Computed values

Calculations on a missing Ga atom adjacent to a Sc atom occupying a Ga lattice site in hexagonal gallium nitride (charge 0, spin 3/2, about Cs symmetry, nucleus: Ga with 4 N at 1.93 to 1.94 Å, 1.94 Å from the atom with the most spin, mean of 2 alike) with HSE06 (remark: the isotropic part lacks core polarization) yield a gallium-69 hyperfine parameter along the principal axis of weakest coupling of -29.5 MHz, a ⁶⁹Ga A-tensor eigenvalue of intermediate magnitude of -32.9 MHz and a largest-magnitude principal value of the ⁶⁹Ga hyperfine tensor of -33.5 MHz.

With PBEsol on r2SCAN+rVV10 geometries, we obtain for a BaTiO3-based perovskite alloy with 2 Bi on the Ba sublattice and 2 Sc on the Ti sublattice per 8 formula units (Cm structure, one quasi-random supercell, no external stress, pseudo-cubic axes a, b, c from shortest to longest) (remark: not checked against measurements) an average a-axis dynamical effective charge of bismuth of 4.60 e, an average Born effective charge of Bi along the b axis of 4.60 e, an average dynamical effective charge of bismuth in the c direction of 3.65 e, an average a-axis dynamical effective charge of barium of 2.89 e, an average Born effective charge of Ba along the b axis of 2.89 e and an average dynamical effective charge of barium in the c direction of 2.75 e.

Calculations on the gas-phase dissociative electron attachment e⁻ + W(CO)5(thf) → W(CO)4(thf)⁻ + CO (thf: tetrahydrofuran) with B2GP-PLYP-D3(BJ)//ωB97X-D3(BJ) (remark: not checked against measurements) yield a thermodynamic energy threshold E_thr at 0 K of 0.67 eV.

With r2SCAN+rVV10, we obtain for HBr/4H-SiC(11-20) at 0.9 HBr nm⁻², from the clean surface (1.07 nm² supercell) (remark: from a provisional projection) a mean ICOHP of the intact C–Si back bonds before modification, for surface C bonded to 1 H of the added atoms of -8.53 eV and a back-bond strength as mean ICOHP after modification, intact C–Si bonds of surface C bonded to 1 added H of -7.25 eV.

With rev-vdW-DF2, we obtain for the band of the Hf-O stretch of OH bonded to two Hf (mixed with the bend of OH bonded to two Hf; 2 modes per cell) at the reacting site after the step O-H* + TaCl5 → O-TaCl4* + HCl on hydroxylated monoclinic HfO2(-111), with 2.3 terminal OH and 2.3 bridging OH per nm² (1.3 nm² cell) (remark: such values missed their lab check in r2SCAN+rVV10; the product may have lower forms; less sure, as it couples to atoms that were held) an intensity-weighted ⟨ν̃_harm⟩ of 500 cm⁻¹.

Calculations on Si–Ge bond cleavage in Si(GeH3)(OH)2-GeH3 (a cluster model of SiGe) by OH⁻ in aqueous solution (+1 explicit H2O, [etchant] = 1 M, associative route) with r2SCAN-D4/SMD//B3LYP-D4 (remark: this method missed its lab check; with so few waters the separated reactants lie too high, so the etchant seems too reactive) yield a ΔGPC relative to isolated reactants (T = 25 °C) of -120.4 kJ mol⁻¹.

Calculations on MoOCl4 on Mo3Si(110) with Si termination and an H precoverage of 14.8 per nm² (supercell area of 1.35 nm²) with rev-vdW-DF2 (remark: the layer rearranges into a higher form than its reference, and a lower one may exist; it may split as it lands) yield a minimum adsorbate–surface Mo–Si distance of 2.50 Å, a shortest bond between an Mo atom of the adsorbate and an Mo atom of the surface of 2.53 Å, a minimum adsorbate–surface Cl–Mo distance of 2.52 Å, a minimum adsorbate–surface Cl–Si distance of 2.19 Å, a minimum adsorbate–surface O–Si distance of 1.67 Å and a minimum adsorbate–surface O–Mo distance of 2.17 Å.

With r2SCAN+rVV10 on rescaled rev-vdW-DF2 geometries, we obtain for H substituting for one Ti atom at a depth of 2.2 Å in Ti(0001) (H at the vacancy edge, cost of creating the vacancy included) (remark: the same calculation in rev-vdW-DF2 missed its lab check on pure metals; magnetic, but relaxed without spin; a whole plane shifted sideways, so it may depend on the slab's size; metastable, as a structure with a displaced host atom lies over 1 eV lower) a substitution energy of H for Ti, H from gaseous ½ H2, Ti returned to solid Ti of 1.30 eV and an energy of the impurity at this site relative to the same kind of site 4.5 Å deep (negative means more stable here) of -0.18 eV.

With PBEsol, we obtain for cubic zinc telluride (space group F-43m) an a-axis lattice constant of 6.069 Å. When it is measured, a = 6.103 Å (cubic).

Calculations on the decomposition of surface-bound IrCl(CO)3 to surface-bound Ir(CO)3 and Cl on Si-terminated IrSi(011) (b < a < c) bearing an I precoverage of 7.6 per nm² (supercell area of 1.57 nm²) with harmonic transition-state theory on optB88-vdW//rev-vdW-DF2 (remark: the same calculation in rev-vdW-DF2 missed its lab check on clean surfaces' barriers; the saddle has no imaginary mode on a rigid slab; the layer rearranges into a higher form than its reference, and a lower one may exist; may be too fast, as any rise to the separated fragments isn't counted) yield a base-10 logarithm of the forward reaction rate constant in s⁻¹ at 200 °C of -17.1, a base-10 logarithm of the forward reaction rate constant in s⁻¹ at 300 °C of -12.3, a base-10 logarithm of the forward reaction rate constant in s⁻¹ at 400 °C of -8.9 and a log10(reaction probability per collision from the gas) at 300 °C, site blocking by the layer ignored of -23.3.

Calculations on F at the coincidence interface of Mo(110) with two sheets of graphene (one solute atom per 1.12 nm², matched at 16:22 surface cells, rotated by 6.2°, graphene strained by -0.1% and -2.6%) with rev-vdW-DF2 (remark: not checked against measurements; an idealized interface, with no sites tried inside the graphene) yield a segregation energy at the preferred site with respect to the substitutional position in bulk Mo (negative = exothermic) of -3.62 eV.

With r2SCAN, we obtain for AlN:Ga,Gd (4.17 and 4.17 cat%, respectively), layered hexagonal structure with the layers fixed flat (zero external stress, random alloy modelled by one Al44Ga2Gd2N48 SQS) (remark: not checked against measurements) a unit-cell parameter a of 3.327 Å and a c of 4.227 Å.

With HSE06-D3(BJ)//r2SCAN+rVV10, we obtain for the reaction Zn-O-H* + SiH(NMe2)3 → Zn-O-SiH(NMe2)2* + HNMe2 (next cycle's ligand exchange; following O-H* + ZnMe2 → O-ZnMe* + CH4 and then O-ZnMe* + H2O → O-Zn(OH)* + CH4; the grafted Zn is bonded to one O and one OH of the surface) on OH-terminated α-cristobalite SiO2(101) with 4.9 OH nm⁻² as single silanols (cell area 1.63 nm²) (remark: the reference surface relaxed to a lower form) a calculated thin-slab band gap with surface states for the starting surface of 6.75 eV, an E_HOMO (slab, vs. vacuum, before reaction) of -8.25 eV, a pre-reaction slab LUMO (vs. vacuum) of -1.50 eV, a calculated HOMO–LUMO gap of the thin slab at the TS (including surface states) of 5.25 eV, a calculated electronic gap of the thin slab model with its surface states following the reaction and release of any volatile product of 5.15 eV and an E_HOMO (slab, vs. vacuum, after reaction, any gas product removed) of -6.15 eV.

Calculations on a missing Si atom in tetragonal hafnium silicate (space group I41/amd) (charge +2, spin 2, about Cs symmetry, nucleus: O with 1 O at 1.32 Å and 2 Hf at 2.27 to 2.81 Å, 5.44 Å from the atom with the most spin) with HSE06 (remark: a lower, rearranged state exists; the state is in doubt) yield an isotropic hyperfine parameter a for ¹⁷O of -14.8 MHz, an anisotropic ¹⁷O hyperfine coupling constant b (A∥ = a + 2b) of -19.7 MHz, a ¹⁷O nuclear quadrupole coupling e²Qq/h of -13.5 MHz, a η of 0.64, a site spin magnetisation (Voronoi-cell integration) of 0.479 electrons and a net s-electron spin within the atom's projector augmented-wave sphere of 0.010 electrons.

Calculations on Ca diffusing by the vacancy mechanism in hexagonal tungsten carbide (space group P-6m2) (at a W lattice site with a paired W vacancy, rich limits bounded by the pure elements or by spontaneously forming vacancies, no competing compounds included) with PBEsol on r2SCAN geometries (remark: the same calculation in r2SCAN missed its lab check; may not be converged with the cell's size; diffusion in real samples may be far faster) yield an activation energy for diffusion including vacancy formation in the tungsten-rich limit of 9.76 eV and an activation energy for diffusion including vacancy formation in the carbon-rich limit of 9.27 eV.

Calculations on Ge_In substitutional defect at a 30° Shockley partial with In core in cubic indium phosphide (space group F-43m) (Burgers vector 1/6⟨112⟩, line along ⟨110⟩, glide plane (111), core structure: glide set, with its core atoms paired along the line, one defect per 16.7 Å of line) with r2SCAN yield a shortest bond length of Ge at the dislocation core in the +1 charge state of 2.36 Å, a Loewdin partial charge of the germanium atom at the dislocation core, for overall defect charge +1 of 0.16 e, a distance r from the core center, most stable site, charge state +1 of 0.8 Å and a Voronoi excess volume, before segregation, of its most favourable core site at charge +1 of 5.0 %.

Calculations on a C atom occupying an O lattice site in rutile germanium dioxide (space group P42/mnm) (q = -1, S = 1/2, no electron-phonon scattering, defect density 1e20 cm⁻³, orientational average) with r2SCAN + T-matrix and Boltzmann transport (remark: this method missed its lab check on dopants that give free carriers; the defect's scattering is probably a little low; leaves out scattering by the defect's spin or reorientation) yield a decrease in the lattice contribution to the thermal conductivity at 300 K of 8.6 % and an excess thermal resistivity at 300 K of 1.8 m K/kW.

With ωB97X-D3(BJ), we obtain for the gas-phase abstraction MoCp2Cl2 + H → MoCp2Cl + HCl an entropy change of the reaction at 298 K and 1 bar of 38.2 J/(mol K) and a ΔZPVE from reactants to products of 9.6 kJ mol⁻¹.

Calculations on a Zn atom (bonded to 4 O; 3.76 Å from the defect) at an O vacancy (charge +2; the missing O was bonded to 1 Ga and 3 Zn; nearest metals Zn at 2.1 Å, Zn at 2.3 Å, Zn at 2.5 Å, Ga at 3.1 Å and Zn at 3.3 Å) in Ga-Zn-O in the amorphous phase (Ga:Zn at. ratio 1:2) with r2SCAN (remark: such values missed their lab check; a learned potential made the glass; includes a lasting rearrangement of the glass) yield an electric quadrupole interaction constant C_Q(⁶⁷Zn) of -11.5 MHz and a quadrupole asymmetry parameter η of 0.87.

With r2SCAN, we obtain for a Ga atom (bonded to 5 O; 3.95 Å from the defect) at an O vacancy holding one H (charge +1; as H on metal; the missing O was bonded to 4 In; nearest metals In at 2.2 Å, In at 2.2 Å, In at 2.4 Å, In at 2.6 Å and In at 3.6 Å) in amorphous In-Ga oxide (In:Ga = 2:1) (remark: not checked against measurements; a learned potential made the glass; without the cell's charged background, about 0.2 eV higher per unit of positive charge; with the core hole its sign may differ) a Ga 1s binding energy shift without final-state effects, relative to the Ga average in the defect-free film of -0.25 eV and an initial-state contribution to the Ga 1s binding energy shift, referenced to the same atom with no defect present of 0.03 eV.

Calculations on the band of the skeletal bend at CH bonded to two C and three Mo (the highest in wavenumber of 5 such; one mode per cell) at the reacting site after the step Pt(MeCp)Me3 → Pt(MeCp)Me2* + Me* on bare Mo(110) (1.1 nm² cell) with r2SCAN+rVV10 (remark: other bonds also changed, which the equation doesn't show; the product may have lower forms) yield an assigned motion's contribution to the vibrational band of 23 %.

Calculations on an isolated Ru adatom at the A step of stepped Re(0001) (square microfacet) with transition-state theory on r2SCAN+rVV10 (remark: this method missed its lab check on barriers; the prefactor is assumed, and may be tenfold off) yield a rate constant k(25 °C) per path for descent of the step by the exchange mechanism of 0.12 s⁻¹, a rate constant k(100 °C) per path for descent of the step by the exchange mechanism of 65 s⁻¹, a rate constant k(250 °C) per path for descent of the step by the exchange mechanism of 82000 s⁻¹ and a rate constant k(400 °C) per path for descent of the step by the exchange mechanism of 4.3e+06 s⁻¹.

Calculations on the reaction I* + H* → HI(g) (recombinative desorption) at an adatom and the nearest rest atom (Ge-I and Ge-H) on otherwise clean Si(111)-2×2 with adatoms (1.54 nm² cell) with RPBE//r2SCAN+rVV10 (remark: r2SCAN+rVV10 missed its lab check on barriers; no saddle was found) yield a ΔE‡ of 1.44 eV.

Calculations on ZnTe:P (F-43m, [P] = 1.1×10²¹ cm⁻³, 6.25% of the Te sublattice) (ordered neutral dopants, r2SCAN+rVV10 lattice parameters of the pristine host, spin-orbit coupling neglected) with LAK on r2SCAN geometries (remark: the same calculation in HSE06 missed its lab check) yield a Burstein–Moss shift ΔEBM (undoped host, rigid bands, same hole concentration) of 0.454 eV, a rigid-band m*_opt of the dopant-free host at matched hole concentration of 0.548 m_e and an unscreened Drude plasma frequency of the pure host with equivalent rigid-band hole doping of 1.67 eV.

Calculations on the reaction Sc(N(CH3)2)3(g) + 1/2 Si2H6(g) → ScSi(s) + 3 CH3NCH2(g) + 3 H2(g) with rev-vdW-DF2 (remark: this method missed its lab check, putting depositions too far uphill) yield a ΔE_elec of reaction of 2.55 eV, a thermodynamic driving force as ΔG of reaction at 200 °C, each gas at 1 bar of -0.73 eV, a thermodynamic driving force as ΔG of reaction at 300 °C, each gas at 1 bar of -1.30 eV and a thermodynamic driving force as ΔG of reaction at 400 °C, each gas at 1 bar of -1.88 eV.

Calculations on the reaction Si2Cl6* → SiCl2SiCl3* + Cl* on Si-terminated CoSi2(111) precovered with 0.7 iPr-dad per nm² (1.49 nm² cell, iPr-dad: 1,4-diisopropyl-1,4-diazabutadiene) with harmonic transition-state theory on optB88-vdW//rev-vdW-DF2 (remark: the same calculation in rev-vdW-DF2 missed its lab check on clean surfaces' barriers; may be too fast, as any rise to the separated fragments isn't counted) yield a base-10 logarithm of the forward reaction rate constant in s⁻¹ at 200 °C of 2.6, a base-10 logarithm of the forward reaction rate constant in s⁻¹ at 300 °C of 4.2, a base-10 logarithm of the forward reaction rate constant in s⁻¹ at 400 °C of 5.4 and a log10(reaction probability per collision from the gas) at 300 °C, site blocking by the layer ignored of -5.0.

Calculations on the reaction Rh(MeCp)(chd)* → Rh(cyclo[C(CH2)CHCHCHCH])(chd)* + H* on Rh(211) precovered with 7.3 CO per nm² (1.78 nm² cell, chd: 1,3-cyclohexadiene) with RPBE//rev-vdW-DF2 (remark: the barrier may be too high, as the path starts above the reactants' lowest state; the reactant is unbound in this method, so this means little) yield an activation barrier relative to the adsorbed reactant of 0.66 eV.

Calculations on the SiHCl(CH3)2 + BH3 → SiH2ClCH3 + BH2CH3 ligand-exchange transition state in the gas phase (singlet reaction channel) with ωB97X-D3(BJ) yield an imag. freq. (abs. value) of 217 cm⁻¹, a silicon–boron interatomic distance for the additional bond joining the reactants of 2.18 Å, an order of the additional silicon-boron bond between the two reacting species from Mayer analysis of 0.37 and a net Hirshfeld charge on the first reactant moiety of 0.19 e.

With LAK on r2SCAN geometries, we obtain for an O atom (bonded to 3 Ga and 1 Zn; to 2 Ga and 1 Zn without the defect; 2.85 Å from the defect) at an O vacancy (charge 0; the missing O was bonded to 2 Ga and 1 Zn; nearest metals Ga at 1.5 Å, Ga at 1.6 Å, Zn at 2.3 Å, Zn at 3.3 Å and Ga at 3.6 Å) in Ga-Zn-O in the amorphous phase (Ga:Zn at. ratio 1:1) (remark: such values missed their lab check; a learned potential made the glass) a nuclear quadrupole coupling constant C_Q of ¹⁷O of -3.44 MHz.

Calculations on an ordered monolayer of the phosphonic acid C6H6F9O3P (R-PO(OH)2 → RPO3H* + H*, R = 1H,1H,2H,2H-perfluorohexyl, H* on a surface anion) on unpassivated (110) face of rutile-structured SnO2 (2.33 molecules/nm², 1 per cell) with optB88-vdW on rev-vdW-DF2 geometries (remark: not checked against measurements; sensitive to the slab's thickness; protons moved, so the layer isn't quite the equation's product) yield a monolayer formation energy per molecule from the uncoated substrate and the vapor (negative values favorable) of -4.53 eV.

With r2SCAN, we obtain for an Y atom occupying a Zr lattice site adjacent to a C atom occupying an O lattice site in monoclinic zirconia (space group P21/c) (charge 0, at a 3-fold site of O, C1 symmetry, local vibrational mode: the only one, mainly a stretch of O-C) a proportion of the vibrational mode's kinetic energy localised on the carbon of the defect of 0.66 and a squared amplitude of the normalised mass-weighted eigenvector on one O atom at a distance of 1.45 Å from the defect C of 0.30.

Calculations on the Al self-interstitial in corundum (alumina) (N↑ − N↓ equivalent to 0 μB at q = -1 and 1 μB at q = -2, higher-lying local minimum at q = -1) with r2SCAN (remark: this method missed its lab check) yield a charge-state transition level (2-/-) referenced to the VBM of 6.58 eV and a charge-state transition level (2-/-) under the CBM of 0.57 eV.